First-principles data

Formula & Space group & Case & Method & Density of states within about 0.4 eV of the Fermi level [states/eV per atom] \\
\hline
YGaGe & P3m1, trigonal & - & LDA & 0.207 \\
LaY$_2$InO & P4/mmm, tetragonal & neutral point defect V$_{O}$, supercell of 30 atoms & HSE & 0.562 \\
TiAl3 & C2/m & Nb substituting for Ti, 1 in 9 & HSE & 0.373 \\
Ta$_8$Ge$_5$ & R$\bar{3}$m, rhombohedral & point defect Sn$_{Ge}$ (12-fold site), 1 of 10 replaced & r2SCAN+SOC & 0.548 \\